First-principles data

formula  symmetry  system  measured  method  remark  E$_f$ [eV atom⁻¹]
MoW2NbC4  Pmm2  -  -  DFT-PBEsol  -  -0.24
SiC$_7$  P-6m2  -  -  PBE+D3(BJ)  -  0.70
rock-salt VC  Fm-3m  -  formation enthalpy = -102.6 kJ/mol (NaCl type)  DFT (LDA)  -  -0.52
W$_2$Mo$_2$SSe$_7$  P3m1  -  -  r2SCAN+D3(BJ)  -  -0.72
TaWSe2S2  -  sheet  -  r2SCAN+rVV10  doubtful: it includes the strain energy of another functional's geometry  -0.85
MoTiN$_2$  R-3m  -  -  DFT-PBEsol  -  -1.12
Si4GeCSn2  Pm  -  -  DFT-PBEsol  -  0.29
rhombohedral perovskite LaGaO$_3$  -  initially R3c  -  revPBE  doubtful: it includes the strain energy of another functional's geometry  -2.49
SrHfFe2Ga10  Pmmm  -  -  DFT-PBEsol  doubtful: it includes the strain energy of another functional's geometry  -0.28
BaSrHf2O6  P4/mmm, no. 123  -  -  MACE-MPA-0 (machine-learned potential)  -  -3.53
MoAs  P6$_3$/mmc  -  -  DFT-PBE  doubtful  -0.19
PdSeO$_4$  C2/c  -  -  revPBE  -  -0.23
CuMnP  P-62m  -  -  WC  doubtful: it includes the strain energy of another functional's geometry  -0.19
ZrVSi2  R-3m  -  -  PET-MAD-S 1.6 (machine-learned potential)  doubtful: it relaxed to a cell whose proportions differ from the given one's by over 8%  -0.39
InGaN$_2$  P3m1  -  -  PET-OMAD-S+D3(BJ) (machine-learned potential)  -  -0.30
cubic CsGeI3  Pm-3m  -  -  DFT-PBEsol  -  -1.02